Computed values

RPBE gives O vacancy near the amorphous Al2O3/amorphous SiO2 interface (0.5 Å into the amorphous SiO2 from interface 1, total charge 0, reaction: the O vacancy + H2 → 2 H on its cations) (remark: one path at one site in one model; not checked against measurements) an initial-state energy, EIS, with the lone neutral site and H2 in the gas phase as the energy zero of 0.16 eV, an energy at the top of the minimum-energy path relative to the unreacted neutral site and isolated H2 of 2.74 eV and a final-state energy, EFS, with the bare neutral site and H2 in the gas phase as the energy zero of 0.21 eV.
r2SCAN predicts that a complex of substitutional Ge on the Zr site and substitutional Ge on the Zr site in baddeleyite (zirconium dioxide) (most stable configuration of each charge state) (remark: the supercell may bias an open shell's anisotropy; not checked against measurements) has a strain derivative of the defect formation energy, dE_f/dε, for biaxial tension in the (001) plane, q = +1, EF at the VBM of 430 meV/% and a strain coefficient of the formation energy for uniaxial stress along [100], tension positive, charge state q = +1, EF = VBM of 68 meV/%.
HSE06 predicts that a Si dangling bond (backed by three Si) near the interface of HfSiO4 on Si(001) (0.6 Å into the Si from interface 1, the upper (001) face of Si against HfSiO4, total charge +1, reaction: Si-H + H on an anion → bare Si + H2) (remark: one path at one site in one model; the H2 is bound to the site; the reactants have a lower arrangement; this method missed its lab check) has an activation energy of the forward reaction of 0.65 eV and a reaction energy ΔEr (EFS − EIS) of 0.50 eV.
r²SCAN with half a core hole gives an O atom (neighbours Ga at 1.86 Å (which has 4 O), Zn at 2.06 Å (5 O), In at 2.34 Å (6 O), In at 2.48 Å (5 O)) in a-InGaZnO (In:Ga:Zn = 3:1:1) (no defects, quench #6, broadening = 1 eV, energy calibrated to expt. ZnO peak) (remark: such values missed their lab check; a learned potential made the glass) an O K-edge onset energy (σ = 0.25 Mb) of 531.65 eV, a center of mass of the O K-edge XAS spectrum between 528 and 548 eV of 538.54 eV, an O K-edge XAS peak position (1st of 3 peaks) of 534.4 eV, an energy position of oxygen K-edge XANES peak 2 of 3 of 538.0 eV and an energy of the 3rd of 3 absorption maxima at the oxygen K edge of 545.0 eV.
rev-vdW-DF2 gives the oxygen atom adsorbed on the (100) surface of iridium (oxygen in the energetically favored site, area density 1.7 nm⁻²) (remark: the real surface reconstructs, unlike this one) an O height above the topmost atoms of the clean surface of 1.38 Å, a shortest O–Ir distance of 1.94 Å and an O Bader charge of -0.69 e.
HSE06 predicts that substitutional P on the S site in triclinic ordered GeSe0.25S0.75 (space group P-1, triclinic) (chemically ordered alloy, 2i site, 3 Ge neighbors, mean bond length 2.44 Å) has a d_min(P–Se), q = +1 of 2.32 Å, a P off-site displacement, q = +1 of 0.68 Å, a d_min(P–Ge), q = 0 of 2.41 Å, a P off-site displacement, q = 0 of 0.15 Å, a d_min(P–Ge), q = -1 of 2.43 Å and a P off-site displacement, q = -1 of 0.15 Å.
PBE0-D3(BJ)//ωB97X-D3(BJ) gives the exchange reaction WOF4(g) + Al(C2H5)3(g) → WO(C2H5)F3(g) + Al(C2H5)2F(g) (remark: not checked against measurements) a ΔH of reaction at 298 K of -75.3 kJ mol⁻¹.
HISS gives normal Si-O bond near the interface of a-Y2O3 on a-SiO2 (0.7 Å into the amorphous SiO2 from interface 1, total charge 0, reaction: among the atoms of Si-O + a free H atom, a step that breaks Y-O, Y-O and Si-O and forms Y-O, Y-O, Y-O and O-H) (remark: one path at one site in one model; an end point may not be fully relaxed; may include a change elsewhere in the stack; not checked against measurements) a reaction energy ΔEr (EFS − EIS) of -0.58 eV.
r²SCAN molecular dynamics gives the recoil ejection of GaF from the surface of rearranged amorphous InGaZnO4 with OH, then modified by adding 0.9 HF per nm² (13.96 eV recoil of GaF as a whole along the outward surface normal, 4 Ga-O bonds to the surface, Ga 1.70 Å below the highest atom, 1.16 nm² cell, 0 K, single trajectory, departing fragment = kicked atoms plus any ligands still attached, minus any atoms that broke away) (remark: a learned potential made the glass) a normal-component kinetic energy of the leaving fragment at 10.3 fs of 12.70 eV, a normal-component kinetic energy of the leaving fragment at 19.3 fs of 10.90 eV, a normal-component kinetic energy of the leaving fragment at 31.3 fs of 8.34 eV, a normal-component kinetic energy of the leaving fragment at 43.3 fs of 5.88 eV, a normal-component kinetic energy of the leaving fragment at 58.3 fs of 4.10 eV and a normal-component kinetic energy of the leaving fragment at 76.3 fs of 3.53 eV.
rev-vdW-DF2 gives the reaction Cu(hfac)(vtms)(g) + 7 (CH3)2NNH2(g) → Cu(s) + vtms(g) + 7 CH3NCH2(g) + 3 HCN(g) + 2 CO(g) + 13/2 H2(g) + 2 N2(g) + 6 HF(g) (hfac: hexafluoroacetylacetonate, vtms: vinyltrimethylsilane, SiC5H12) (remark: this method missed its lab check, putting depositions too far uphill) an electronic contribution to the reaction energy of 6.73 eV, a reaction free energy at 200 °C with each gas at 1 bar of -9.99 eV, a reaction free energy at 300 °C with each gas at 1 bar of -12.90 eV and a reaction free energy at 400 °C with each gas at 1 bar of -15.84 eV.
PBEsol on r²SCAN geometries gives an extra Y atom in amorphous Zr41Si11N48 (relaxed from the largest voids, mean over sites) (remark: the same calculation in r2SCAN missed its lab check; a learned potential made the glass; other atoms move most in some hops; single hops understate the barrier to diffusion) a smallest single-jump activation barrier of 1.72 eV.
HSE06 gives substitutional Mn on the Si site in zincblende silicon carbide (total magnetization (μB): 3 for q = 0, 4 for q = -1) (remark: the carrier changes its orbital on the way; such barriers missed their lab check, and real ones can be far lower) a classical electron-capture energy barrier from the crossing of the configuration-coordinate curves, initial charge 0 of 0.04 eV, an Eb (Marcus), electron capture, q = 0 of 0.05 eV and an Eb (Marcus), hole capture, q = -1 of 1.12 eV.
PBEsol predicts that chlorine atoms randomly occupying cobalt lattice sites in cubic cobalt disilicide (space group Fm-3m, cubic) (concentration 17% on the cobalt sublattice, 5.8 per 100 sites overall) (remark: many defects may have changed form on relaxing; not fully relaxed) has an electronic density of states at the Fermi energy, N(EF) of 0.23 states/(eV atom).
r2SCAN gives an O atom (bonded to 3 Ga; 2.75 Å from the defect) at an O vacancy (charge +2; the missing O was bonded to 2 Ga and 1 Zn; nearest metals Ga at 2.2 Å, Zn at 2.5 Å, Ga at 2.9 Å, Ga at 3.0 Å and Ga at 3.2 Å) in amorphous In-Ga-Zn oxide (In:Ga:Zn = 1:4:1) (remark: not checked against measurements; a learned potential made the glass; includes a lasting rearrangement of the glass; without the cell's charged background, about 0.2 eV higher per unit of positive charge; with the core hole its sign may differ) an initial-state O 1s core-level binding energy shift relative to the O average in the defect-free film of 0.43 eV and an initial-state ΔBE(O 1s) vs. the same atom without the defect of 0.31 eV.
RPBE ΔSCF on r²SCAN+rVV10 geometries predicts that a surface Ti atom (bonded to 5 N, and to F of the adsorbate; 0.2 Å above the adsorbate-free surface's top heavy atom) beside the adsorbed product of the step WF6 → WF5* + F* on bare (100) face of TiN (surface coverage 0.86 nm⁻²) (remark: its lab check passed, but had no case like this; the program warned about the relaxation's electronic state; its calibration, in a metal, may not carry over; the product may have lower forms) has an EB(Ti 2p3/2) (EF = 0, calibrated to one experimental line) of 455.41 eV.
optB88-vdW on rev-vdW-DF2 geometries gives an ordered monolayer of the carboxylic acid C11H5F17O2 (R-COOH → RCOO* + H*, R = 1H,1H,2H,2H-perfluorodecyl, H* on a surface anion) on rutile GeO2, clean (110) surface (remark: this kind of calculation missed its lab check; sensitive to the slab's thickness) a surface density that minimises the energy per adsorbed molecule (2.24, 2.8 and 3.74 compared) of 2.80 molecules/nm².
CCSD(T)//ωB97X-D3(BJ) predicts that the gas-phase dissociative electron attachment e⁻ + Hf(NMe2)(OEt) → Hf(NMe2) + OEt⁻ (remark: not checked against measurements) has a 0 K thermochemical threshold energy of 3.63 eV.
LAK on r²SCAN geometries gives a Zn atom (bonded to 4 O; 3.26 Å from the defect) at an O vacancy holding one H (charge -1; as H on metal; the missing O was bonded to 1 Ga and 3 Zn; nearest metals Ga at 1.7 Å, Zn at 1.8 Å, Zn at 2.3 Å, Zn at 2.6 Å and Zn at 3.1 Å) in amorphous Ga-Zn oxide (Ga:Zn = 1:5) (remark: such values missed their lab check; a learned potential made the glass; it may ionize in a larger cell; metals trap two of the electrons, and in HSE06 such forms are almost never as stable as charge +1) a ⁶⁷Zn quadrupole coupling C_Q (eQV_zz/h) of 20.4 MHz.
HISS gives a complex of an interstitial H atom and substitutional Ga on the Si site in zincblende Si0.5Ge0.5 (ordered alloy, total magnetic moment 1 μB for q = -1 and 0 μB for q = -2, metastable configuration for q = -1) (remark: one charge is never the lowest (negative U); the pair isn't bound at some charges; such values missed their lab check) a photon energy of vertical emission on electron capture at charge -1, if radiative of 0.44 eV, an optical ionization energy (vertical) for electron detrapping from charge -2 of 0.84 eV, a vertical photoluminescence energy for hole capture at charge -2 of 0.51 eV and a vertical absorption energy for exciting a valence band electron to the defect at charge -1 of 0.91 eV.
PBEsol on r²SCAN geometries gives the recoil ejection of AlF from the surface of fluorinated (0001) surface of α-Al2O3, with 5.1 terminal and 5.1 bridging F per nm² (AlF with its shared ligands kicked outward normal to the surface, its Al bonded to 5 surface O atoms and its F atoms making 2 bonds to surface Al, Al 3.24 Å under the uppermost atom, 1.37 nm², 0 K) (remark: not checked against measurements) an unrelaxed removal energy of neutral AlF (all atoms fixed) of 13.74 eV.
DD-PBE0 on HSE06 geometries gives a complex of a vacant Al site and substitutional Mg on the Al site in 2H-aluminum nitride (charge 0, spin 1, about Cs symmetry, nucleus: Mg with 4 N at 2.01 to 2.06 Å, part of the defect, 3.11 Å from the atom with the most spin) (remark: the ground state is unsure; may be spin-contaminated) a ²⁵Mg nuclear quadrupole coupling constant of 5.64 MHz and a Voronoi spin population of the atom of -0.002 electrons.
LDA gives Ba/W co-substituted Pca2₁ Hf0.5Zr0.5O2 (Ba on 6.25% of cation sites, W on 6.25% of cation sites) (zero stress, one Hf14Zr14Ba2W2O64 special quasirandom structure (SQS)) (remark: not checked against measurements) a lattice parameter a of 5.222 Å, a b lattice parameter of 5.053 Å and a c of 5.070 Å.
RPBE on r²SCAN geometries predicts that substitutional bismuth on an tungsten site in a-Ta40W35Si25 (mean value over the sites sampled) (remark: not checked against measurements; a learned potential made the glass; only 2 sites gave a value) has a substitution energy relative to bulk Bi and bulk W of 2.90 eV.
HSE06 (partly with r²SCAN force constants) + T-matrix and Boltzmann transport gives Au on Zn's site in wurtzite ZnO (space group P63mc) (charge +1, Au relaxed off the site, no free-carrier scattering, 1e20 defects/cm³) (remark: the same calculation in r2SCAN missed its lab check on dopants that give free carriers; the longest shear waves are probably too slow) a mean inverse phonon lifetime at 0.5 THz from the defect mass difference alone of 0.047 ns⁻¹ and a mean inverse phonon lifetime at 1 THz from the defect mass difference alone of 0.93 ns⁻¹.